Relaxed structures from a DFT study of an adlayer of MeCp on Al-terminated D023-ZrAl3(110)

They can include metastable forms and reference structures, such as a clean host or a free molecule. Learned potentials proposed many of the starting structures, and made any amorphous part.

A slab (Al110C42H49Zr30), relaxed in rev-vdW-DF2 with the first 80 atoms held:
231
Lattice="16.5987 0 0 -7.5872 14.7631 0 0 0 27.5" pbc="T T F"
Al 8.299 0 6
Al 15.389 0.738 6
Al 5.881 1.476 6
Al 12.971 2.215 6
Al 3.462 2.953 6
Al 10.552 3.691 6
Al 1.044 4.429 6
Al 8.134 5.167 6
Al -1.375 5.905 6
Al 5.715 6.643 6
Al -3.794 7.382 6
Al 3.296 8.12 6
Al 10.386 8.858 6
Al 0.878 9.596 6
Al 7.968 10.334 6
Al -1.541 11.072 6
Al 5.549 11.81 6
Al -3.959 12.549 6
Al 3.131 13.287 6
Al -6.378 14.025 6
Al 3.546 0.37 7.417
Zr 10.692 1.2 7.417
Zr 1.07 1.753 7.417
Al 8.216 2.583 7.417
Al -1.292 3.323 7.417
Zr 5.854 4.153 7.417
Zr 12.831 4.705 7.417
Al 3.379 5.535 7.417
Al 10.47 6.275 7.417
Zr 1.017 7.105 7.417
Zr 7.994 7.658 7.417
Al -1.458 8.488 7.417
Al 5.633 9.228 7.417
Zr -3.82 10.058 7.417
Zr 3.157 10.611 7.417
Al 10.303 11.441 7.417
Al 0.796 12.181 7.417
Zr 7.942 13.011 7.417
Zr -1.68 13.563 7.417
Al 5.466 14.393 7.417
Al 8.299 0 8.834
Al 15.389 0.738 8.834
Al 5.881 1.476 8.834
Al 12.971 2.215 8.834
Al 3.462 2.953 8.834
Al 10.552 3.691 8.834
Al 1.044 4.429 8.834
Al 8.134 5.167 8.834
Al -1.375 5.905 8.834
Al 5.715 6.643 8.834
Al -3.794 7.382 8.834
Al 3.296 8.12 8.834
Al 10.386 8.858 8.834
Al 0.878 9.596 8.834
Al 7.968 10.334 8.834
Al -1.541 11.072 8.834
Al 5.549 11.81 8.834
Al -3.959 12.549 8.834
Al 3.131 13.287 8.834
Al -6.378 14.025 8.834
Zr 3.488 0.276 10.25
Al 10.634 1.106 10.25
Al 1.127 1.846 10.25
Zr 8.273 2.676 10.25
Zr -1.349 3.229 10.25
Al 5.797 4.059 10.25
Al 12.889 4.799 10.25
Zr 3.436 5.629 10.25
Zr 10.413 6.182 10.25
Al 0.96 7.012 10.25
Al 8.051 7.752 10.25
Zr -1.401 8.582 10.25
Zr 5.576 9.134 10.25
Al -3.877 9.964 10.25
Al 3.214 10.704 10.25
Zr 10.36 11.534 10.25
Zr 0.738 12.087 10.25
Al 7.885 12.917 10.25
Al -1.623 13.657 10.25
Zr 5.523 14.487 10.25
Al 8.3 0.001 11.569
Al 5.879 1.479 11.589
Al 3.459 2.948 11.637
Al 1.033 4.427 11.605
Al -1.371 5.894 11.637
Al -3.792 7.378 11.565
Al 10.379 8.862 11.562
Al 7.966 10.333 11.57
Al 5.548 11.81 11.559
Al 3.129 13.286 11.564
Al 15.381 0.749 11.702
Al 12.983 2.213 11.701
Al 10.545 3.696 11.701
Al 8.138 5.164 11.696
Al 5.705 6.646 11.696
Al 3.304 8.107 11.701
Al 0.872 9.6 11.699
Al -1.529 11.067 11.694
Al -3.967 12.554 11.692
Al -6.367 14.02 11.71
Zr 10.687 1.191 13.028
Zr 5.854 4.15 12.992
Zr 12.83 4.715 13.038
Zr 1.015 7.112 13.029
Zr 7.998 7.665 13.042
Zr -3.821 10.047 13.035
Zr 3.173 10.622 13.02
Zr 7.923 12.999 13.021
Zr -1.677 13.57 13.038
Zr 1.061 1.749 13.057
Al 8.268 2.685 13.35
Al -1.333 3.275 13.323
Al 3.494 0.298 13.415
Al 3.417 5.587 13.362
Al -1.385 8.587 13.4
Al 5.561 9.101 13.415
Al 10.359 11.534 13.358
Al 0.739 12.081 13.368
Al 5.537 14.516 13.414
Al 10.379 6.129 13.481
Al 8.307 0.002 14.192
Al 12.796 7.38 14.187
Al 10.385 8.835 14.186
Al 7.964 10.332 14.2
Al 5.548 11.804 14.181
Al 3.136 13.288 14.191
Al 5.901 1.458 14.306
Al 1.032 4.467 14.342
Al 3.416 2.909 14.427
Al -1.368 5.932 14.431
Al 15.436 0.726 14.619
Al 12.945 2.256 14.605
Al 10.581 3.634 14.635
Al 8.071 5.162 14.618
Al 5.74 6.579 14.597
Al 3.255 8.137 14.604
Al 0.939 9.607 14.604
Al -1.567 11.122 14.585
Al -3.92 12.506 14.58
Al -6.451 13.999 14.619
H 6.221 3.386 16.033
C 5.488 2.682 16.421
H 0.16 3.413 16.369
C 4.057 2.976 16.534
C 0.113 4.488 16.527
H 8.451 2.625 16.603
H 3.721 4.017 16.596
H -2.112 4.765 16.581
C -1.133 5.249 16.579
H 12.488 5.86 16.605
C 13.494 1.963 16.722
C 8.945 3.585 16.743
C 4.979 6.705 16.703
C 3.816 7.604 16.702
C 0.346 10.055 16.7
C -1.022 10.591 16.706
C -4.57 13.084 16.712
C -5.998 13.423 16.683
C 14.829 1.355 16.774
C 8.304 4.856 16.846
H 4.893 5.625 16.835
H -1.9 9.957 16.82
H -3.779 13.829 16.79
C 10.34 3.784 16.911
H 2.8 7.231 16.851
H 0.542 9.005 16.938
H 11.103 9.059 16.898
H 5.405 12.369 16.872
H 1.126 14.284 16.911
H -0.864 1.927 16.97
H 13.342 3.005 17.017
H -2.485 7.823 16.963
C -4.476 11.715 17.033
C 9.907 12.209 17.024
C 12.578 0.91 17.056
H 11.491 0.994 17.089
H 1.426 1.763 17.051
H 11.047 2.986 17.129
H 7.244 4.96 17.081
H 6.953 10.487 17.053
C 1.186 11.129 17.123
C -0.93 11.944 17.12
H 8.824 12.099 17.08
H -6.331 14.396 17.055
C 7.066 14.756 17.109
C 5.751 1.524 17.162
C 10.554 5.175 17.236
C 1.1 5.26 17.173
C 9.328 5.814 17.191
C 6.075 7.474 17.176
C 4.285 8.861 17.18
H -3.556 11.149 17.159
H 2.271 11.087 17.209
C 10.818 11.174 17.206
H -1.764 12.635 17.238
H 6.723 1.046 17.272
H 2.141 4.977 17.315
C -0.854 6.445 17.317
H 9.18 6.883 17.337
H 7.09 7.112 17.319
H 3.674 9.753 17.299
C 0.424 12.28 17.349
H 7.868 14.034 17.252
C 5.684 14.478 17.25
C 3.519 1.983 17.437
C 5.664 8.793 17.433
H 9.467 9.507 17.441
C 11.872 5.795 17.524
C 10.534 9.746 17.55
H 3.982 13.197 17.537
C 0.515 6.461 17.618
C 5.079 13.153 17.578
C 4.54 1.102 17.778
C -1.853 7.448 17.789
C 0.933 13.619 17.776
C 2.107 1.918 17.91
H 11.753 6.814 17.918
C 6.557 9.895 17.901
H 1.026 7.252 18.169
H 12.447 5.208 18.26
H -1.359 8.302 18.27
H 1.88 13.529 18.329
H 4.433 0.243 18.44
H 1.79 2.854 18.396
H 0.211 14.129 18.431
H -2.533 6.998 18.528
H 7.418 9.493 18.454
H 1.962 1.097 18.626
H 10.83 9.517 18.588
H 6.025 10.59 18.565
H 5.371 12.819 18.587

A slab (Al110C48H56Zr30), relaxed in rev-vdW-DF2 with the first 80 atoms held:
244
Lattice="16.5987 0 0 -7.5872 14.7631 0 0 0 27.5" pbc="T T F"
Al 8.299 0 6
Al 15.389 0.738 6
Al 5.881 1.476 6
Al 12.971 2.215 6
Al 3.462 2.953 6
Al 10.552 3.691 6
Al 1.044 4.429 6
Al 8.134 5.167 6
Al -1.375 5.905 6
Al 5.715 6.643 6
Al -3.794 7.382 6
Al 3.296 8.12 6
Al 10.386 8.858 6
Al 0.878 9.596 6
Al 7.968 10.334 6
Al -1.541 11.072 6
Al 5.549 11.81 6
Al -3.959 12.549 6
Al 3.131 13.287 6
Al -6.378 14.025 6
Al 3.546 0.37 7.417
Zr 10.692 1.2 7.417
Zr 1.07 1.753 7.417
Al 8.216 2.583 7.417
Al -1.292 3.323 7.417
Zr 5.854 4.153 7.417
Zr 12.831 4.705 7.417
Al 3.379 5.535 7.417
Al 10.47 6.275 7.417
Zr 1.017 7.105 7.417
Zr 7.994 7.658 7.417
Al -1.458 8.488 7.417
Al 5.633 9.228 7.417
Zr -3.82 10.058 7.417
Zr 3.157 10.611 7.417
Al 10.303 11.441 7.417
Al 0.796 12.181 7.417
Zr 7.942 13.011 7.417
Zr -1.68 13.563 7.417
Al 5.466 14.393 7.417
Al 8.299 0 8.834
Al 15.389 0.738 8.834
Al 5.881 1.476 8.834
Al 12.971 2.215 8.834
Al 3.462 2.953 8.834
Al 10.552 3.691 8.834
Al 1.044 4.429 8.834
Al 8.134 5.167 8.834
Al -1.375 5.905 8.834
Al 5.715 6.643 8.834
Al -3.794 7.382 8.834
Al 3.296 8.12 8.834
Al 10.386 8.858 8.834
Al 0.878 9.596 8.834
Al 7.968 10.334 8.834
Al -1.541 11.072 8.834
Al 5.549 11.81 8.834
Al -3.959 12.549 8.834
Al 3.131 13.287 8.834
Al -6.378 14.025 8.834
Zr 3.488 0.276 10.25
Al 10.634 1.106 10.25
Al 1.127 1.846 10.25
Zr 8.273 2.676 10.25
Zr -1.349 3.229 10.25
Al 5.797 4.059 10.25
Al 12.889 4.799 10.25
Zr 3.436 5.629 10.25
Zr 10.413 6.182 10.25
Al 0.96 7.012 10.25
Al 8.051 7.752 10.25
Zr -1.401 8.582 10.25
Zr 5.576 9.134 10.25
Al -3.877 9.964 10.25
Al 3.214 10.704 10.25
Zr 10.36 11.534 10.25
Zr 0.738 12.087 10.25
Al 7.885 12.917 10.25
Al -1.623 13.657 10.25
Zr 5.523 14.487 10.25
Al 8.295 0.01 11.613
Al 5.896 1.478 11.585
Al 3.467 2.947 11.552
Al 1.042 4.434 11.565
Al -1.375 5.897 11.575
Al 12.789 7.378 11.614
Al 10.389 8.848 11.624
Al 7.961 10.332 11.557
Al 5.55 11.808 11.636
Al 3.12 13.291 11.574
Al 15.39 0.741 11.69
Al 12.995 2.209 11.696
Al 10.542 3.692 11.689
Al 8.148 5.159 11.706
Al 5.707 6.664 11.69
Al 3.301 8.12 11.698
Al 0.866 9.609 11.698
Al -1.527 11.087 11.719
Al -3.95 12.552 11.703
Al -6.355 14.019 11.709
Zr 10.717 1.194 13.013
Zr 1.076 1.772 13.04
Zr 5.838 4.174 13.022
Zr 12.834 4.714 13.022
Zr 0.998 7.107 13.044
Zr 7.99 7.666 13.032
Zr -3.824 10.039 13.013
Zr 3.157 10.622 12.999
Zr 7.957 13.006 13.026
Zr -1.683 13.602 13.123
Al 8.254 2.654 13.306
Al 10.41 6.188 13.318
Al 5.585 9.19 13.316
Al 10.366 11.521 13.31
Al 0.758 12.123 13.337
Al -1.358 3.224 13.383
Al 3.446 5.692 13.429
Al 5.529 14.447 13.387
Al 3.452 0.254 13.454
Al -1.397 8.608 13.476
Al 3.429 3.009 14.158
Al 1.03 4.454 14.191
Al -1.399 5.917 14.21
Al 8.003 10.34 14.176
Al 8.438 0.039 14.329
Al 5.824 1.608 14.256
Al 3.193 13.299 14.255
Al -3.796 7.407 14.37
Al 10.396 8.868 14.395
Al 5.618 11.809 14.441
Al 10.59 3.665 14.547
Al 15.431 0.713 14.567
Al 12.927 2.253 14.602
Al 8.095 5.221 14.646
Al 5.762 6.659 14.585
Al 3.276 8.195 14.598
Al 0.926 9.593 14.589
Al -1.586 11.067 14.63
Al -3.991 12.426 14.61
Al -6.423 14.034 14.632
H -1.811 13.772 15.466
C -1.234 14.647 15.856
H 3.036 11.062 16.049
H 11.764 6.083 16.13
H 9.222 2.47 16.189
H 9.484 7.396 16.181
H 10.187 11.653 16.21
H 1.142 11.78 16.331
H 4.667 1.231 16.423
C 11.704 7.142 16.392
C 10.435 7.873 16.421
C 0.091 14.533 16.434
C 5.734 1.019 16.473
C 9.465 3.486 16.502
C 3.764 11.738 16.493
H 0.617 13.583 16.481
H 5.573 10.438 16.581
C 0.43 11.008 16.598
C 5.19 11.464 16.556
C -5.758 12.449 16.555
C 14.608 0.955 16.656
C 13.463 1.871 16.689
H 7.364 4.133 16.716
C 8.402 4.482 16.736
C 5.269 7.546 16.678
C 3.899 8.043 16.705
H 6.152 8.184 16.7
H 6.894 14.639 16.724
H 2.887 3.942 16.751
C -0.995 11.189 16.75
C -4.362 12.317 16.831
H 12.468 1.49 16.937
H 0.203 4.596 16.934
H -3.87 11.347 16.906
H -1.427 12.174 16.941
C -6.159 13.759 16.938
C 5.215 6.175 17.017
H 3.699 9.085 16.968
C 0.755 9.708 17.033
H 0.16 1.329 17.134
C -0.859 1.699 17.063
C 13.98 3.128 17.148
H 6.067 5.512 17.131
C 3.079 6.933 17.103
H 8.766 10.044 17.08
H 7.874 12.421 17.053
H -7.199 14.046 17.09
H 1.995 6.959 17.201
H 1.763 9.33 17.178
C 3.52 12.941 17.157
H 2.426 1.786 17.333
C -1.24 3.033 17.34
H 13.403 4.044 17.281
C 3.871 5.796 17.256
H -0.579 6.951 17.261
C 12.557 7.774 17.323
H 2.552 13.418 17.295
C 7.811 0.786 17.437
C 6.644 1.549 17.429
C 10.538 3.82 17.359
C 10.561 8.894 17.408
C -1.476 9.984 17.377
C 5.756 12.493 17.405
H 11.464 3.263 17.453
H -3.016 7.474 17.52
C -0.436 9.082 17.527
C -3.954 13.528 17.489
C -5.025 14.407 17.546
C 3.425 4.413 17.595
H -2.509 9.805 17.649
C 4.752 13.399 17.716
H 4.283 3.769 17.838
C -0.319 4.119 17.786
C 8.89 5.351 17.775
H 7.812 7.227 17.759
H 9.926 0.92 17.864
C 11.874 8.854 17.912
C 9.459 9.772 17.896
C 7.163 12.48 17.897
H -2.955 13.733 17.872
C 2.575 1.024 18.119
H 6.448 2.401 18.081
C 10.197 4.968 18.093
C -0.495 7.695 18.074
H -0.867 4.908 18.318
H 4.878 14.297 18.321
C 8.957 0.917 18.387
H 9.839 10.696 18.354
H 0.458 3.727 18.46
H 2.74 4.404 18.456
C 8.17 6.462 18.464
H 7.35 11.595 18.527
H 7.399 13.37 18.498
H 3.531 1.235 18.619
H 0.413 7.451 18.646
H 8.854 9.25 18.657
H -4.329 9.546 18.656
H 10.844 5.492 18.796
H -1.351 7.56 18.751
H 1.771 1.166 18.86
H 8.888 1.844 18.972
H 7.283 6.098 19.008
H 8.976 0.067 19.091
H 8.836 6.951 19.188

A slab (Al110C48H56Zr30), relaxed in rev-vdW-DF2 with the first 80 atoms held:
244
Lattice="16.5987 0 0 -7.5872 14.7631 0 0 0 27.5" pbc="T T F"
Al 8.299 0 6
Al 15.389 0.738 6
Al 5.881 1.476 6
Al 12.971 2.215 6
Al 3.462 2.953 6
Al 10.552 3.691 6
Al 1.044 4.429 6
Al 8.134 5.167 6
Al -1.375 5.905 6
Al 5.715 6.643 6
Al -3.794 7.382 6
Al 3.296 8.12 6
Al 10.386 8.858 6
Al 0.878 9.596 6
Al 7.968 10.334 6
Al -1.541 11.072 6
Al 5.549 11.81 6
Al -3.959 12.549 6
Al 3.131 13.287 6
Al -6.378 14.025 6
Al 3.546 0.37 7.417
Zr 10.692 1.2 7.417
Zr 1.07 1.753 7.417
Al 8.216 2.583 7.417
Al -1.292 3.323 7.417
Zr 5.854 4.153 7.417
Zr 12.831 4.705 7.417
Al 3.379 5.535 7.417
Al 10.47 6.275 7.417
Zr 1.017 7.105 7.417
Zr 7.994 7.658 7.417
Al -1.458 8.488 7.417
Al 5.633 9.228 7.417
Zr -3.82 10.058 7.417
Zr 3.157 10.611 7.417
Al 10.303 11.441 7.417
Al 0.796 12.181 7.417
Zr 7.942 13.011 7.417
Zr -1.68 13.563 7.417
Al 5.466 14.393 7.417
Al 8.299 0 8.834
Al 15.389 0.738 8.834
Al 5.881 1.476 8.834
Al 12.971 2.215 8.834
Al 3.462 2.953 8.834
Al 10.552 3.691 8.834
Al 1.044 4.429 8.834
Al 8.134 5.167 8.834
Al -1.375 5.905 8.834
Al 5.715 6.643 8.834
Al -3.794 7.382 8.834
Al 3.296 8.12 8.834
Al 10.386 8.858 8.834
Al 0.878 9.596 8.834
Al 7.968 10.334 8.834
Al -1.541 11.072 8.834
Al 5.549 11.81 8.834
Al -3.959 12.549 8.834
Al 3.131 13.287 8.834
Al -6.378 14.025 8.834
Zr 3.488 0.276 10.25
Al 10.634 1.106 10.25
Al 1.127 1.846 10.25
Zr 8.273 2.676 10.25
Zr -1.349 3.229 10.25
Al 5.797 4.059 10.25
Al 12.889 4.799 10.25
Zr 3.436 5.629 10.25
Zr 10.413 6.182 10.25
Al 0.96 7.012 10.25
Al 8.051 7.752 10.25
Zr -1.401 8.582 10.25
Zr 5.576 9.134 10.25
Al -3.877 9.964 10.25
Al 3.214 10.704 10.25
Zr 10.36 11.534 10.25
Zr 0.738 12.087 10.25
Al 7.885 12.917 10.25
Al -1.623 13.657 10.25
Zr 5.523 14.487 10.25
Al 1.061 4.428 11.529
Al -3.794 7.384 11.545
Al 7.961 10.338 11.542
Al 8.295 0.01 11.56
Al 5.867 1.478 11.597
Al 3.473 2.946 11.597
Al 5.547 11.816 11.567
Al 3.132 13.288 11.567
Al 15.366 0.745 11.703
Al 12.972 2.212 11.698
Al 10.535 3.704 11.709
Al 8.131 5.161 11.715
Al -1.371 5.898 11.669
Al 5.702 6.631 11.708
Al 3.308 8.109 11.695
Al 10.384 8.863 11.668
Al 0.869 9.595 11.7
Al -1.534 11.055 11.694
Al -3.971 12.555 11.707
Al -6.368 14.019 11.701
Zr 1.051 1.764 13.019
Zr 12.829 4.718 13.008
Zr 1.022 7.093 13.011
Zr 7.986 7.684 13.008
Zr -3.813 10.051 13.028
Zr 3.163 10.616 13.032
Zr 7.935 13.004 13.046
Zr -1.664 13.545 13.019
Zr 10.685 1.199 13.054
Zr 5.849 4.134 13.143
Al 3.518 0.313 13.299
Al -1.363 3.262 13.342
Al 3.43 5.62 13.324
Al 10.429 6.241 13.305
Al -1.393 8.549 13.373
Al 5.548 9.119 13.402
Al 10.372 11.522 13.439
Al 5.533 14.517 13.416
Al 8.307 2.716 13.47
Al 0.715 12.019 13.458
Al 1.012 4.438 14.122
Al -3.772 7.388 14.174
Al 7.95 10.336 14.151
Al 5.548 11.811 14.194
Al 3.131 13.27 14.194
Al 0.746 14.711 14.171
Al 5.936 1.346 14.281
Al 3.344 2.932 14.296
Al -1.361 5.914 14.535
Al 10.379 8.828 14.518
Al 15.425 0.73 14.619
Al 12.952 2.286 14.608
Al 10.63 3.724 14.628
Al 8.164 5.309 14.626
Al 5.757 6.69 14.613
Al 3.242 8.127 14.586
Al 0.91 9.531 14.63
Al -1.598 11.063 14.622
Al -3.921 12.509 14.631
Al -6.416 14.079 14.591
H 5.866 4.101 15.422
C 5.295 3.205 15.798
H 2.836 0.526 16.189
H 10.845 5.922 16.323
H 10.647 10.286 16.346
H 7.048 1.945 16.359
C 5.966 2.073 16.395
H 3.392 4.21 16.433
H -1.682 4.379 16.379
H 1.51 5.19 16.392
C 4.012 3.312 16.456
C -5.064 14.296 16.499
C 10.129 5.139 16.567
C -1.478 5.431 16.618
H -1.545 8.878 16.558
C 10.383 9.236 16.573
C 14.82 1.191 16.749
C 13.595 2.006 16.723
C 8.711 5.362 16.728
C 4.936 6.745 16.7
H 2.687 6.923 16.732
C 3.643 7.446 16.672
C -0.903 9.748 16.677
C -4.144 13.184 16.697
H -0.52 13.931 16.725
H 5.002 5.663 16.849
C 0.529 9.713 16.78
H -3.073 13.385 16.799
H 13.004 6.216 16.871
H 8.348 6.381 16.867
H 8.152 9.468 16.863
C -1.323 11.08 16.909
H 4.654 12.6 16.867
H -0.807 1.631 16.99
H 13.605 3.07 16.971
C 10.419 3.845 17.049
H 1.044 8.787 17.047
C 12.529 1.124 17.058
H 11.476 1.388 17.109
H -2.357 11.364 17.099
C -6.273 13.968 17.142
C 6.828 14.633 17.105
H 11.426 3.467 17.211
C -2.55 6.261 17.175
H -4.19 8.475 17.246
C 3.876 8.738 17.214
C 9.085 9.031 17.213
C 0.945 11.042 17.171
C -0.161 11.87 17.245
H 7.489 13.771 17.199
H -7.127 14.633 17.245
C 5.866 7.66 17.271
H 3.124 9.513 17.349
H 6.226 10.792 17.312
H 1.974 11.367 17.325
C 5.43 14.589 17.258
H 9.158 1.12 17.374
C 5.115 1.554 17.409
H 0.834 3.892 17.387
C 8.196 4.203 17.408
C 0.984 4.983 17.355
C -0.3 5.723 17.433
C 11.333 8.497 17.414
C 3.94 2.301 17.467
H 6.916 7.455 17.456
C 5.236 8.883 17.545
C -4.85 12.236 17.522
C 9.21 3.269 17.573
C -0.176 13.321 17.583
C 4.589 13.407 17.618
H 7.161 4.068 17.721
H 3.53 13.695 17.699
C -6.143 12.691 17.766
H -4.455 11.285 17.88
H 8.536 11.722 17.916
H 0.827 13.671 17.866
H 1.856 1.999 17.953
H 5.347 0.709 18.056
C 5.868 10.114 18.109
C 9.078 1.899 18.157
H 1.669 5.26 18.171
C -2.009 7.068 18.154
C -0.623 6.733 18.315
C 9.249 8.207 18.297
C 10.647 7.857 18.425
H -0.857 13.53 18.426
C 2.832 2.117 18.452
C 9.386 12.012 18.556
H 4.898 12.977 18.583
H 8.106 1.772 18.654
H -2.529 7.843 18.716
H 6.732 9.871 18.743
H 5.145 10.679 18.715
H 9.867 1.693 18.897
H 0.058 7.189 19.035
H 8.468 7.841 18.967
H 9.757 11.096 19.032
H 2.999 1.224 19.069
H 2.746 2.989 19.12
H 8.99 12.681 19.338
H 10.689 5.92 19.362
H 12.242 6.778 19.419
C 11.155 6.915 19.472
H 10.901 7.273 20.483

A slab (Al110C48H56Zr30), relaxed in rev-vdW-DF2 with the first 80 atoms held:
244
Lattice="16.5987 0 0 -7.5872 14.7631 0 0 0 27.5" pbc="T T F"
Al 8.299 0 6
Al 15.389 0.738 6
Al 5.881 1.476 6
Al 12.971 2.215 6
Al 3.462 2.953 6
Al 10.552 3.691 6
Al 1.044 4.429 6
Al 8.134 5.167 6
Al -1.375 5.905 6
Al 5.715 6.643 6
Al -3.794 7.382 6
Al 3.296 8.12 6
Al 10.386 8.858 6
Al 0.878 9.596 6
Al 7.968 10.334 6
Al -1.541 11.072 6
Al 5.549 11.81 6
Al -3.959 12.549 6
Al 3.131 13.287 6
Al -6.378 14.025 6
Al 3.546 0.37 7.417
Zr 10.692 1.2 7.417
Zr 1.07 1.753 7.417
Al 8.216 2.583 7.417
Al -1.292 3.323 7.417
Zr 5.854 4.153 7.417
Zr 12.831 4.705 7.417
Al 3.379 5.535 7.417
Al 10.47 6.275 7.417
Zr 1.017 7.105 7.417
Zr 7.994 7.658 7.417
Al -1.458 8.488 7.417
Al 5.633 9.228 7.417
Zr -3.82 10.058 7.417
Zr 3.157 10.611 7.417
Al 10.303 11.441 7.417
Al 0.796 12.181 7.417
Zr 7.942 13.011 7.417
Zr -1.68 13.563 7.417
Al 5.466 14.393 7.417
Al 8.299 0 8.834
Al 15.389 0.738 8.834
Al 5.881 1.476 8.834
Al 12.971 2.215 8.834
Al 3.462 2.953 8.834
Al 10.552 3.691 8.834
Al 1.044 4.429 8.834
Al 8.134 5.167 8.834
Al -1.375 5.905 8.834
Al 5.715 6.643 8.834
Al -3.794 7.382 8.834
Al 3.296 8.12 8.834
Al 10.386 8.858 8.834
Al 0.878 9.596 8.834
Al 7.968 10.334 8.834
Al -1.541 11.072 8.834
Al 5.549 11.81 8.834
Al -3.959 12.549 8.834
Al 3.131 13.287 8.834
Al -6.378 14.025 8.834
Zr 3.488 0.276 10.25
Al 10.634 1.106 10.25
Al 1.127 1.846 10.25
Zr 8.273 2.676 10.25
Zr -1.349 3.229 10.25
Al 5.797 4.059 10.25
Al 12.889 4.799 10.25
Zr 3.436 5.629 10.25
Zr 10.413 6.182 10.25
Al 0.96 7.012 10.25
Al 8.051 7.752 10.25
Zr -1.401 8.582 10.25
Zr 5.576 9.134 10.25
Al -3.877 9.964 10.25
Al 3.214 10.704 10.25
Zr 10.36 11.534 10.25
Zr 0.738 12.087 10.25
Al 7.885 12.917 10.25
Al -1.623 13.657 10.25
Zr 5.523 14.487 10.25
Al 8.295 0.011 11.61
Al 5.896 1.477 11.584
Al 3.468 2.945 11.551
Al 1.042 4.433 11.567
Al -1.376 5.9 11.563
Al 12.793 7.38 11.609
Al 10.389 8.849 11.632
Al 7.961 10.332 11.555
Al 5.549 11.807 11.634
Al 3.121 13.291 11.579
Al 15.389 0.74 11.688
Al 12.994 2.21 11.697
Al 10.541 3.695 11.692
Al 8.149 5.159 11.707
Al 5.709 6.662 11.688
Al 3.305 8.121 11.699
Al 0.869 9.607 11.699
Al -1.529 11.091 11.712
Al -3.952 12.555 11.705
Al -6.356 14.018 11.708
Zr 10.715 1.195 13.012
Zr 1.074 1.77 13.04
Zr 5.839 4.172 13.021
Zr 12.833 4.718 13.029
Zr 1.004 7.102 13.032
Zr 7.991 7.665 13.03
Zr -3.822 10.038 13.009
Zr 3.158 10.621 13.003
Zr 7.956 13.005 13.025
Zr -1.683 13.604 13.127
Al 8.252 2.654 13.305
Al 10.414 6.196 13.338
Al 5.582 9.183 13.321
Al 10.364 11.515 13.315
Al -1.36 3.221 13.389
Al 3.449 5.694 13.436
Al 0.759 12.114 13.371
Al 5.524 14.442 13.38
Al 3.449 0.251 13.453
Al -1.39 8.605 13.456
Al 3.423 3.01 14.155
Al 1.035 4.454 14.194
Al -1.395 5.912 14.188
Al 7.999 10.338 14.171
Al 8.433 0.038 14.32
Al 5.819 1.609 14.253
Al 3.19 13.303 14.27
Al -3.793 7.409 14.364
Al 10.402 8.865 14.419
Al 5.621 11.806 14.434
Al 15.428 0.711 14.561
Al 12.924 2.25 14.599
Al 10.587 3.663 14.554
Al 8.101 5.222 14.649
Al 5.764 6.65 14.582
Al 3.282 8.194 14.61
Al 0.93 9.581 14.597
Al -1.57 11.066 14.605
Al -3.99 12.414 14.619
Al -6.425 14.031 14.631
H -1.823 13.756 15.45
C -1.245 14.638 15.83
H 2.983 11.1 16.005
H 9.188 2.462 16.178
H 11.735 6.166 16.221
H 9.441 7.443 16.166
H 10.21 11.632 16.229
C 5.719 1.01 16.45
H 4.651 1.216 16.4
C 10.372 7.95 16.434
C 3.714 11.78 16.44
H 0.597 13.567 16.443
C 0.071 14.518 16.421
C 9.447 3.471 16.501
C 11.631 7.205 16.538
C 14.574 0.93 16.644
H 0.098 6.894 16.607
H 6.136 8.324 16.627
H 5.508 10.465 16.593
C 5.135 11.493 16.552
C -5.748 12.442 16.566
C 13.443 1.861 16.684
H 3.857 3.732 16.729
H 7.357 4.145 16.727
C 8.4 4.482 16.744
C 5.282 7.649 16.669
C 3.89 8.066 16.73
H 1.064 11.802 16.745
H 6.848 14.615 16.688
C 0.347 10.99 16.779
C -1.076 11.104 16.783
H 12.443 1.49 16.926
C 0.682 9.626 16.92
C -4.354 12.331 16.852
C -6.169 13.755 16.922
H 0.254 4.496 16.95
C 5.32 6.271 16.97
H 3.637 9.091 17.013
C -1.592 9.777 17.032
H 8.671 10.155 16.96
H -3.856 11.368 16.959
H -1.594 12.035 17.019
H 0.13 1.271 17.127
C 15.715 1.654 17.056
H 6.215 5.668 17.075
C 3.148 6.904 17.149
C -0.535 8.88 17.106
H -2.646 9.519 17.083
H 7.815 12.45 17.119
C 3.465 12.999 17.082
H 9.385 14.022 17.074
C 13.975 3.107 17.155
H -1.569 6.983 17.177
H 1.678 9.257 17.153
H 2.502 13.489 17.19
H 2.374 1.802 17.273
C -1.247 2.99 17.347
H 13.408 4.029 17.294
C 4.001 5.813 17.255
H 2.071 6.87 17.306
C -0.567 7.407 17.323
C 7.785 0.762 17.433
C 6.621 1.53 17.418
H 11.443 3.207 17.449
C 10.526 3.779 17.36
C 10.409 8.969 17.444
C 5.686 12.526 17.404
C -3.964 13.559 17.491
C -5.044 14.428 17.526
C 3.654 4.403 17.588
C 12.377 7.81 17.561
C 4.683 13.448 17.674
C -0.305 4.055 17.799
H 2.594 4.298 17.85
C 8.904 5.336 17.789
H 7.821 7.211 17.797
C 9.268 9.843 17.836
H 9.897 0.917 17.879
H -3.248 7.483 17.916
C 7.077 12.515 17.939
H -2.97 13.783 17.877
C 2.54 1.055 18.072
H 6.421 2.38 18.071
C 10.204 4.925 18.105
C 11.656 8.908 18.079
H -0.839 4.871 18.301
H -0.228 7.142 18.34
H 4.802 14.351 18.272
C 8.923 0.892 18.394
H 4.256 4.025 18.432
H 9.605 10.745 18.366
H 0.44 3.65 18.502
C 8.209 6.454 18.494
H 8.575 9.303 18.505
H 7.294 13.409 18.541
H 3.496 1.288 18.561
H 7.242 11.633 18.579
H 1.74 1.2 18.817
H 10.857 5.431 18.815
H -4.599 9.588 18.859
H 8.837 1.81 18.991
H 8.948 0.033 19.086
H 7.345 6.092 19.075
H 8.901 6.953 19.185
